Bi4GeTe7 in P-3m1 by rev-vdW-DF2 => net magnetic moment 0.00 μB/atom
tricesium bismuthide in Fm-3m by HSE06 => net magnetic moment 0.00 μB/atom
Na2CuP in Cmcm by r²SCAN+rVV10 => net magnetic moment 0.00 μB/atom
lithium magnesium germanate in Pc by r2SCAN => net magnetic moment 0.00 μB/atom
Mn3Ni4Al in I4/mmm by PBEsol => net magnetic moment 0.50 μB/atom
CuFe(CO3)2 in P-1 by r²SCANh => net magnetic moment 0.00 μB/atom
Li2(BF4)F in P4222 by PBE => net magnetic moment 0.00 μB/atom
K2BiGaF6 in P2/m by r2SCAN => net magnetic moment 0.00 μB/atom
CuInSnSe4 in I-4 by HSEsol => net magnetic moment 0.00 μB/atom
Ba2ZnN2 in I4/mmm by r²SCAN+rVV10 => net magnetic moment 0.00 μB/atom
TaOsGe in F-43m by r2SCAN => net magnetic moment 0.00 μB/atom
Ag4GeO4 in P42/nmc by r2SCAN => net magnetic moment 0.00 μB/atom
Ra2AgO3 in P-1 by r2SCAN (remark: the magnetic order is undecided) => net magnetic moment 0.00 μB/atom
Mo4Ir15P in R-3m by r2SCAN => net magnetic moment 0.00 μB/atom
PbPtF6 in R-3 by r²SCAN+rVV10 => net magnetic moment 0.00 μB/atom
Na2(ClO4)F in Ima2 by r2SCAN => net magnetic moment 0.00 μB/atom
Na3CuF5 in C2/c by r2SCAN (remark: the magnetic order is undecided) => net magnetic moment 0.11 μB/atom
LuScPt2In in P42/mnm by r2SCAN => net magnetic moment 0.00 μB/atom
CrW2O6 in P42/mnm by r²SCAN+U => net magnetic moment 0.67 μB/atom
Gd2CuAuGe2 in Pmc21 by r2SCAN => net magnetic moment 0.01 μB/atom
Nd2MnMoO6 in P21/c by r²SCAN+U (remark: 4f moments left out) => net magnetic moment 0.00 μB/atom
MnSiTeO6 in P312 by r²SCAN+U+rVV10 => net magnetic moment 0.00 μB/atom
CoMn2F6 in C2/c by r²SCAN+U => net magnetic moment 0.78 μB/atom
LaCeOs4B4 in F222 by PBE => net magnetic moment 0.00 μB/atom